Calculated properties

Formula, Case, Method, Remark, Result
"O-deficient, Fe-doped monoclinic Hf0.5Zr0.5O2 (P21/c), 6.25% of cation sites holding Fe and 1.56% of O sites empty for charge neutrality", "σ = 0, single SQS configuration, Hf15Zr15Fe2O63", DFT-PBEsol, -, "mean static relative permittivity at constant strain 20.0; smallest principal value of εr^S (static) 16.9; middle eigenvalue of the static dielectric tensor at fixed strain 20.7; largest principal low-frequency dielectric constant, clamped (fixed strain) 22.3"
TiO2 in the rutile structure with Al on 2 of the Ti sites and 1 O site left vacant in 8 formula units, "+2% biaxially strained (100) film, most stable arrangement identified, space group P1, axes as in ideal rutile, single-domain state at constant strain and 0 K", DFT (LDA), the same calculation in r2SCAN+rVV10 missed its lab check; undoped rutile TiO2 comes out much too soft, average static dielectric constant 50.1; static dielectric constant perpendicular to the film 29.2; static κ along the a axis 29.3; zero-frequency dielectric constant for E ∥ b 32.2; εc(0) 88.9
rutile-phase TiO2, "(110) film clamped to the lattice of RhO2, space group Cmm2, the ideal rutile cell's axes a ≤ b, single domain at 0 K and fixed strain", r²SCAN+rVV10 with PBEsol's Born charges and ε∞, "this method missed its lab check; the cell is polar, so this may be a frozen ferroelectric's response; undoped rutile TiO2 comes out much too soft", average static dielectric constant 156; static dielectric constant perpendicular to the film 231; static κ along the a axis 169; zero-frequency dielectric constant for E ∥ b 169; εc(0) 131
rutile TiO2 supercell (8 formula units) containing 1 interstitial Li plus 1 In substituting for Ti, "most stable configuration found, fully relaxed cell, P1 symmetry, parent rutile axes a ≤ b, monodomain response at 0 K and fixed strain", DFT (LDA), "the same calculation in r2SCAN+rVV10 missed its lab check; functionals disagree on how polar it is; the cell is polar, so this may be a frozen ferroelectric's response; undoped rutile TiO2 comes out much too soft", average static dielectric constant 139; static κ along the a axis 102; zero-frequency dielectric constant for E ∥ b 193; εc(0) 122
P42/nmc tetragonal HfO2 containing 3.12% silicon and 3.12% titanium on the metal sites, "σ = 0, single SQS configuration, Hf30SiTiO64", DFT (LDA), "the same calculation in r2SCAN+rVV10 missed its lab check; the tetragonal cell is distorted, and is tetragonal only on average", "mean static relative permittivity at constant strain 34.8; smallest principal value of εr^S (static) 20.7; middle eigenvalue of the static dielectric tensor at fixed strain 38.6; largest principal low-frequency dielectric constant, clamped (fixed strain) 45.2"
Y-doped SrHfO3 perovskite with 1 Y on Hf sites and 1 interstitial hydrogen per 8 f.u., "0 K clamped monodomain response, lowest-energy atomic arrangement found, zero-stress geometry in P1, axes apc ≤ bpc ≤ cpc", r²SCAN+rVV10 with PBEsol's Born charges and ε∞, this method missed its lab check, average static dielectric constant 29.1; static κ along the a axis 27.6; zero-frequency dielectric constant for E ∥ b 28.9; εc(0) 30.8
monoclinic (P21/c) ZrO2 with Ba on 6.25% of the cation sites and W on 6.25% of the cation sites, "stress-free, one quasi-random Zr28Ba2W2O64 cell", DFT-HSE06, -, "mean static relative permittivity at constant strain 23.9; smallest principal value of εr^S (static) 19.2; middle eigenvalue of the static dielectric tensor at fixed strain 24.1; largest principal low-frequency dielectric constant, clamped (fixed strain) 28.4"
rutile cell of 8 TiO2 formula units in which silicon replaces 1 of the titanium atoms, "(110)-oriented film under -2% biaxial strain, space group C2/m, axes of the ideal rutile cell with a ≤ b, single domain, 0 K, constant strain", DFT (LDA), the same calculation in r2SCAN+rVV10 missed its lab check; for one orientation of the dopants; undoped rutile TiO2 comes out much too soft, average static dielectric constant 51.6; static dielectric constant perpendicular to the film 59.2; static κ along the a axis 49.2; zero-frequency dielectric constant for E ∥ b 49.2; εc(0) 56.2
rock-salt MgO, "(001) film at -2% biaxial strain, space group I4/mmm, pseudocubic axes a ≤ b, single domain at 0 K and fixed strain", DFT (LDA), "not checked against measurements; r2SCAN+rVV10 misses the rise in permittivity seen in real (Be,Mg)O films", average static dielectric constant 9.06; static dielectric constant perpendicular to the film 11.7; static κ along the a axis 7.75; zero-frequency dielectric constant for E ∥ b 7.75; εc(0) 11.7
polar orthorhombic (Pca21) HfO2 with Gd on 6.25% of the cation sites and compensating vacancies on 1.56% of the O sites, "(001) film at -2% biaxial strain, one quasi-random Hf30Gd2O63 cell", r²SCAN+rVV10, not checked against measurements, "mean static relative permittivity at constant strain 20.0; through-thickness static dielectric constant at fixed strain 21.8; direction-averaged optical permittivity 4.71; static relative permittivity εr along the long axis a at constant strain 17.6; clamped static relative permittivity along b 20.6; low-frequency dielectric constant along [001], the polar axis, at constant strain 21.8"
"cation-anion co-doped m-ZrO2 (P21/c), Ga on 6.25% of cation sites, F on 3.12% of anion sites", "σ = 0, single SQS configuration, Zr30Ga2O62F2", DFT-r2SCAN, -, "mean static relative permittivity at constant strain 19.5; smallest principal value of εr^S (static) 16.3; middle eigenvalue of the static dielectric tensor at fixed strain 20.7; largest principal low-frequency dielectric constant, clamped (fixed strain) 21.5"
polar orthorhombic ZrO2 (space group 29) with cation-site Gd at 12.5% and compensating O vacancies on 3.12% of the O sublattice, "σ = 0, single SQS configuration, Zr28Gd4O62", DFT-PBEsol, a more distorted form of the stress-free polar phase is lower, "mean static relative permittivity at constant strain 27.7; static relative permittivity εr along the long axis a at constant strain 22.0; clamped static relative permittivity along b 27.9; low-frequency dielectric constant along [001], the polar axis, at constant strain 33.3"
monoclinic (P21/c) ZrO2 with Al on 18.8% of the cation sites and compensating vacancies on 4.69% of the O sites, "stress-free, one quasi-random Zr26Al6O61 cell", DFT-r2SCAN, -, "mean static relative permittivity at constant strain 19.9; smallest principal value of εr^S (static) 17.8; middle eigenvalue of the static dielectric tensor at fixed strain 20.2; largest principal low-frequency dielectric constant, clamped (fixed strain) 21.7"
monoclinic ZrO2 (P21/c) alloyed with Ti at 6.25% of the metal sites, "epitaxial constraint: polar phase (111), biaxial strain -2%, orientation of lowest energy for this phase, 1 SQS, Zr30Ti2O64", DFT-PBEsol, not checked against measurements; the monoclinic phase is strongly distorted, "mean static relative permittivity at constant strain 24.2; εzz(0) at fixed strain, z along the film normal, long axis ≈55° and twofold axis ≈55° from z, z within its acute angle 22.3; direction-averaged optical permittivity 5.39; smallest principal value of εr^S (static) 17.9; middle eigenvalue of the static dielectric tensor at fixed strain 23.8; largest principal low-frequency dielectric constant, clamped (fixed strain) 31.0"
"O-deficient, Lu-doped monoclinic ZrO2 (P21/c), 6.25% of cation sites holding Lu and 1.56% of O sites empty for charge neutrality", "σ = 0, single SQS configuration, Zr30Lu2O63", DFT-r2SCAN, -, "mean static relative permittivity at constant strain 19.7; smallest principal value of εr^S (static) 16.4; middle eigenvalue of the static dielectric tensor at fixed strain 20.6; largest principal low-frequency dielectric constant, clamped (fixed strain) 22.1"
ZrO2 in the tetragonal P42/nmc phase with 6.25% germanium substitution on the cation sublattice, "epitaxial constraint: polar phase (111), biaxial strain +3%, orientation of lowest energy for this phase, 1 SQS, Zr30Ge2O64", DFT (LDA), "the same calculation in r2SCAN+rVV10 missed its lab check; the tetragonal cell is distorted, and is tetragonal only on average", "mean static relative permittivity at constant strain 39.2; static permittivity normal to the film at fixed strain, with its fourfold axis at about 55° to the film's normal 35.3; smallest principal value of εr^S (static) 21.8; middle eigenvalue of the static dielectric tensor at fixed strain 36.7; largest principal low-frequency dielectric constant, clamped (fixed strain) 59.1"